| Formula | Space group | Method | Coherence length without defects [nm] | Product of λ and the phonons' mean square energy [meV²] | Spread of the superconducting gap over the Fermi surface [%] | London penetration depth without defects [nm] | Logarithmic mean energy of the phonons that couple [meV] |
|---|---|---|---|---|---|---|---|
| LaRh₂P₂ | P4/nmm | GGA-PBEsol | 95 | 345 | 30 | 79 | 19.3 |
| K₂Hg₇ | P3̄m1 | GGA-PBEsol | 499 | 20 | 67 | 59 | 3.7 |
| tetragonal YC₂ | I4/mmm | GGA-PBEsol | 351 | 1111 | 25 | 35 | 25.5 |
| Sr₃ReN₄ | Fmm2 | GGA-PBEsol | 73 | 560 | 84 | 97 | 14.8 |
| AgS2 | Pa-3 | GGA-PBEsol | 173 | 252 | 23 | 55 | 14.7 |
| LiCaPd2Sb2 | P-3m1 | GGA-PBEsol | 157 | 98 | 68 | 52 | 6.7 |
| HfSb₂ | P4/nmm | GGA-PBEsol | 487 | 90 | 57 | 56 | 10.8 |
| ZrCu₄Ag | F4̄3m | GGA-PBEsol | 339 | 159 | 47 | 59 | 16.5 |